Calculated properties

Calculations on C bound to the Pt vacancy in PtAl2 (Fm-3m, no. 225) (C coordinated by 8 Al) with r²SCAN+rVV10 on rescaled r²SCAN geometries (remark: not checked against measurements; the lowest interstitial has a host atom off its site, which may take a high barrier to reach; in the undisturbed crystal it would dissolve less, bind to vacancies more strongly and perhaps move faster) yield a binding energy of interstitial C to the vacancy (positive if they attract, without zero-point energy) of 2.24 eV and a binding energy of interstitial C to the vacancy (positive if they attract, with zero-point energy from r2SCAN) of 2.28 eV. With RPBE on rescaled r²SCAN geometries, we obtain for C bound to the Mo vacancy in Mo3Si (Pm-3n, no. 223) (carbon with 1 Si and 5 Mo in its coordination shell) (remark: not checked against measurements) a binding energy of interstitial C to the vacancy (positive if they attract, without zero-point energy) of 2.11 eV and a binding energy of interstitial C to the vacancy (positive if they attract, with zero-point energy from r2SCAN) of 2.15 eV. Calculations on the C–vacancy complex in Hf (P6_3/mmc, no. 194) (C coordinated by 6 Hf) with r²SCAN+rVV10 on rescaled r²SCAN geometries (remark: not checked against measurements; a site further from the vacancy may bind it more) yield a binding energy of interstitial C to the vacancy (positive if they attract, without zero-point energy) of -0.06 eV and a binding energy of interstitial C to the vacancy (positive if they attract, with zero-point energy from r2SCAN) of -0.06 eV. With r²SCAN, we obtain for C bound to the Ti vacancy in CoTi (Pm-3m, no. 221) (C surrounded by 2 Co and 4 Ti, one Co atom transferred from the Co to the Ti sublattice) (remark: not checked against measurements; run without spin, though r2SCAN and PBEsol would make the crystal ferromagnetic; the whole cell distorts, so it may depend much on the cell's size; the whole cell distorts around the lone vacancy, so it may depend much on the cell's size; a site further from the vacancy may bind it more; the lone vacancy reconstructs, with one Co atom moved from its own site to a site of Ti) a binding energy of interstitial C to the vacancy (positive if they attract, without zero-point energy) of -0.17 eV and a binding energy of interstitial C to the vacancy (positive if they attract, with zero-point energy) of -0.17 eV.